Calculated properties

harmonic transition-state theory on optB88-vdW//rev-vdW-DF2 gives H2(ads) → 2 H(ads) on acac-covered Ir(211) (2.2 ligands nm⁻²) (1.82 nm² cell, acac: acetylacetonate) (remark: the same calculation in rev-vdW-DF2 missed its lab check on clean surfaces' barriers; the saddle is mainly another motion than the bond's breaking) a log10 of the site-normalized backward rate constant in s⁻¹ at unit coverages, 300 °C of 5.8 and a common logarithm of the reaction probability per surface collision from the gas phase at 300 °C, layer blocking not included of -2.3.

harmonic transition-state theory on r²SCAN+rVV10//rev-vdW-DF2 gives the reaction AlH(CH3)2* → AlH(CH3)* + CH3* on Al-terminated RuAl(100) precovered with 3.1 (Cp) per nm² (1.61 nm² cell) (remark: the same calculation in rev-vdW-DF2 missed its lab check on clean surfaces' barriers; no saddle, and the path may rise further) a log10 of the site-normalized backward rate constant in s⁻¹ at unit coverages, 300 °C of 6.7.

harmonic transition-state theory on RPBE//rev-vdW-DF2 gives H2* dissociation to 2 H* on CH3/Ru(0001) at a coverage of 6.9 CH3/nm² (slab cell with a surface area of 1.02 nm²) a log10 of the site-normalized backward rate constant in s⁻¹ at unit coverages, 300 °C of 10.9 and a common logarithm of the reaction probability per surface collision from the gas phase at 300 °C, layer blocking not included of -1.0.

harmonic transition-state theory on r²SCAN+rVV10//rev-vdW-DF2 gives the Langmuir–Hinshelwood step Al(CH3)2* + RhCl(CO)2* → Al(CH3)2Cl* + Rh(CO)2* on Rh(111) (remark: the same calculation in rev-vdW-DF2 missed its lab check on barriers; a ligand is bound by another atom than usual; the slab's lower magnetic state isn't used) a log10 of the site-normalized backward rate constant in s⁻¹ at unit coverages, 300 °C of 8.9.

harmonic transition-state theory on r²SCAN+rVV10//rev-vdW-DF2 predicts that the reaction HI* → H* + I* on Al/Ni-terminated NiAl(110) precovered with 7.5 I per nm² (0.94 nm² cell) (remark: the same calculation in rev-vdW-DF2 missed its lab check on clean surfaces' barriers; the layer rearranges into a higher form than its reference, and a lower one may exist; the barrier may be too high, as the path starts above the reactants' lowest state) has a log10 of the site-normalized backward rate constant in s⁻¹ at unit coverages, 300 °C of 6.8.

harmonic transition-state theory on rev-vdW-DF2 predicts that EtCp elimination from Al(N(CH3)2)2(EtCp)* to Al(N(CH3)2)2* + EtCp* on the Al-terminated Ni2Al3(10-11) slab (remark: this method missed its lab check on barriers) has a log10 of the site-normalized backward rate constant in s⁻¹ at unit coverages, 300 °C of 4.6 and a log10 of the reactive sticking coefficient at 300 °C of 0.0.

harmonic transition-state theory on r²SCAN+rVV10//rev-vdW-DF2 predicts that the reaction MoH2(cyclo[CCHCHCHCH])(Cp)* → MoH2(Cp)* + cyclo[CCHCHCHCH]* on Mo/Si-terminated tetragonal MoSi2(110) (remark: the same calculation in rev-vdW-DF2 missed its lab check on barriers) has a log10 of the site-normalized backward rate constant in s⁻¹ at unit coverages, 300 °C of 2.2.

harmonic transition-state theory on rev-vdW-DF2 gives the reaction SiH3CH3* → CH3* + SiH3* on Si-terminated PtSi(011) (axes b < a < c) precovered with 4.4 PF3 per nm² (slab cell with a surface area of 1.58 nm²) (remark: this method missed its lab check on clean surfaces' barriers; the layer rearranges into a lower form than its reference; an adsorbed state may be short-lived; counts from the reactant's rearranged layer; the search may have missed a lower arrangement of the layer) a log10 of the site-normalized backward rate constant in s⁻¹ at unit coverages, 300 °C of -7.6.

harmonic transition-state theory on rev-vdW-DF2 gives the reaction OH* → H* + O* on Al/Rh-terminated RhAl(110) precovered with 5.9 Al(CH3) per nm² (1.01 nm² cell) (remark: this method missed its lab check on clean surfaces' barriers; an adsorbed state may be short-lived; the layer rearranges into a higher form than its reference, and a lower one may exist; only an estimate, as no saddle converged) a log10 of the site-normalized backward rate constant in s⁻¹ at unit coverages, 300 °C of 10.3.

harmonic transition-state theory on RPBE//rev-vdW-DF2 gives the reaction MoCp2Cl2* + B* → MoCp2Cl* + BCl* on Mo(110) (remark: an adsorbate's ring lies on the surface, and has nearly left its metal; the barrier may be far too high, as the path may not begin at the reactant's lowest pose) a log10 of the site-normalized backward rate constant in s⁻¹ at unit coverages, 300 °C of -17.0.